First-principles data

r²SCAN gives RbK2PrV2O8 [C2/m] (remark: 4f levels left out) a theoretical lowest direct bandgap of 3.84 eV.
r2SCAN+rVV10 predicts that SrPdAs [P63/mmc] has an E_f of -1.07 eV/atom.
r²SCAN predicts that Bi2GeTeO8 [P2/c] has a ρ_calc of 8.41 g/cm³, an energy relative to competing phases of 26 meV/atom and an E_coh per atom of 4.16 eV/atom.
r²SCAN gives Hf3Os2Hg2 [I4/mmm] a ρ_calc of 16.43 g/cm³, an energy relative to competing phases of 56 meV/atom, an E_coh per atom of 5.60 eV/atom and a DOS at the Fermi level of 0.50 per eV per atom.
r2SCAN+rVV10 gives RbYHf2O6 [P-31m] an atomic volume of 18.9 Å^3/atom.
r2SCAN+rVV10 predicts that Ca3BiI3 [Pmmm] has an atomic volume of 36.9 Å^3/atom.
In the lab, In0.25Ga0.75Sb (alloy, F-43m) shows a band gap of 0.5 eV (polycrystal, 300 K, electrical and optical). HSE06 with spin-orbit coupling gives ordered In0.25Ga0.75Sb [P-43m] a theoretical VBM–CBM gap of 0.28 eV.
r2SCAN+rVV10 predicts that Be3CrO6 [P-421m] has an E_f of -2.43 eV/atom.
r²SCAN predicts that Li11Zr24N36H [Pmm2] (nonmagnetic calculation) has an E_f of -1.68 eV/atom.
r2SCAN+rVV10 gives the Cs2K2PdTe2Cl2 (110) surface [Pbam] an E_vac − E_VBM of 2.75 eV.
r2SCAN+U gives PdTi2O6 [P42/mnm] a theoretical VBM–CBM gap of 0.71 eV.
r²SCAN gives the Y2Zn (111) surface [Pnma] a WF of 2.91 eV.